First-principles data

Calculations on the entrance-channel complex for gas-phase formation of AlH(SiHClCH3)(CH3) from AlH(CH3)2 and SiHCl by insertion (singlet) with PW6B95-D3(BJ)//ωB97X-D3(BJ) (remark: not checked against measurements) yield a relative enthalpy at 298 K (vs. separated reactants) of -170.5 kJ/mol.

With PW6B95-D3(BJ)//ωB97X-D3(BJ), we obtain for the reactant complex of the gas-phase oxidative addition MoHCp(CO)2 + N2H4 → MoH(NH2)2Cp(CO)2 (singlet) (remark: not checked against measurements) a relative enthalpy at 298 K (vs. separated reactants) of -136.7 kJ/mol.

With ωB97M-V//ωB97X-D3(BJ), we obtain for the reactant complex of the gas-phase ligand exchange GeCl(CH3)3 + Al(CH3)3 → Ge(CH3)4 + Al(CH3)2Cl (singlet) (remark: not checked against measurements) a relative enthalpy at 298 K (vs. separated reactants) of -43.3 kJ/mol.

Calculations on the product complex of the gas-phase protolysis Rh(CH2CHCHCH2)Cp + CH3CH2OH → Rh(CH2CHCHCH2)(CH3CH2O) + CpH (singlet) with ωB97M-V//ωB97X-D3(BJ) (remark: not checked against measurements) yield a relative enthalpy at 298 K (vs. separated reactants) of 96.7 kJ/mol.

With r2SCAN-D4//ωB97X-D3(BJ), we obtain for the reactant complex of the gas-phase ligand exchange MoH2(EtCp)2 + Zn(C2H5)2 → MoH(C2H5)(EtCp)2 + ZnH(C2H5) (singlet) (remark: not checked against measurements) a relative enthalpy at 298 K (vs. separated reactants) of -48.4 kJ/mol.

With PBE0-D3(BJ)//ωB97X-D3(BJ), we obtain for the entrance-channel complex of the gas-phase CoCl2 + Zn(C2H5)2 → Co(C2H5)Cl + Zn(C2H5)Cl exchange reaction (quartet) (remark: not checked against measurements) a relative enthalpy at 298 K (vs. separated reactants) of -45.5 kJ/mol.

Calculations on the entrance-channel complex of the gas-phase HfH2Cl2 + BH3 → HfH3Cl + BH2Cl exchange reaction (singlet) with PBE0-D3(BJ)//ωB97X-D3(BJ) (remark: not checked against measurements) yield a relative enthalpy at 298 K (vs. separated reactants) of -244.4 kJ/mol.

Calculations on the entrance-channel complex for gas-phase formation of Mo(SiBrF2)Br3 from MoBr4 and SiF2 by insertion (triplet) with ωB97M-V//ωB97X-D3(BJ) (remark: not checked against measurements) yield a relative enthalpy at 298 K (vs. separated reactants) of -23.2 kJ/mol.

Calculations on the product-side complex in the gas-phase protolytic ligand exchange RuF5 + HI → RuF4I + HF (quartet) with r2SCAN-D4//ωB97X-D3(BJ) (remark: not checked against measurements) yield a relative enthalpy at 298 K (vs. separated reactants) of -124.1 kJ/mol.

Calculations on the pre-reactive complex of the abstraction MoO2Cl2 + GeH3 → MoO2Cl + GeH3Cl in the gas phase (doublet) with r2SCAN-D4//ωB97X-D3(BJ) (remark: not checked against measurements) yield a relative enthalpy at 298 K (vs. separated reactants) of -18.4 kJ/mol.

With PW6B95-D3(BJ)//ωB97X-D3(BJ), we obtain for the reactant complex of the gas-phase ligand exchange Sc(Me-amd)Cp2 + AlH3 → ScHCp2 + AlH2(Me-amd) (singlet; Me-amd: N,N'-dimethylacetamidinate) (remark: not checked against measurements) a relative enthalpy at 298 K (vs. separated reactants) of -109.4 kJ/mol.

Calculations on the reactant adduct in the vapor-phase protolysis step Ti(CH3O)3Br + CH3OH → Ti(CH3O)4 + HBr (singlet) with PW6B95-D3(BJ)//ωB97X-D3(BJ) (remark: not checked against measurements) yield a relative enthalpy at 298 K (vs. separated reactants) of -41.8 kJ/mol.

Calculations on the post-reaction complex for the gas-phase silyl transfer ReCl5 + Si2H6 → Re(SiH3)Cl4 + SiH3Cl (triplet) with ωB97M-V//ωB97X-D3(BJ) (ωB97X-V for some structures) (remark: not checked against measurements; strong spin-orbit coupling is left out) yield a relative enthalpy at 298 K (vs. separated reactants) of -104.3 kJ/mol.

With r2SCAN-D4//ωB97X-D3(BJ), we obtain for the reactant complex of the gas-phase abstraction Rh(EtCp)(CO)2 + F → Rh(cyclo[C(CH2CH2)CHCHCHCH])(CO)2 + HF (doublet) (remark: not checked against measurements) a relative enthalpy at 298 K (vs. separated reactants) of -201.6 kJ/mol.

Calculations on the reactant complex of the gas-phase reaction Al(CH3CH(CH3)O)(CH3)2 + Si(NH2)(OSiH3)3 → Al(CH3CH(CH3)O)(CH3)(NH2) + Si(CH3)(OSiH3)3 (singlet; second reactant: a molecular model of an amino group on oxide; surface modeled: silicon oxynitride) with ωB97M-V//ωB97X-D3(BJ) (remark: not checked against measurements) yield a relative enthalpy at 298 K (vs. separated reactants) of -113.6 kJ/mol.

With PBE0-D3(BJ)//ωB97X-D3(BJ), we obtain for an intermediate of the gas-phase silylation Pt(acac)2 + SiH2Cl2 → Pt(SiHCl2)(acac) + Hacac (singlet, whose only reacting bonds are the old Pt-O and the new Pt-Si; Hacac: acetylacetone (enol), acac: acetylacetonate) (remark: not checked against measurements) a relative enthalpy at 298 K (vs. separated reactants) of -62.2 kJ/mol.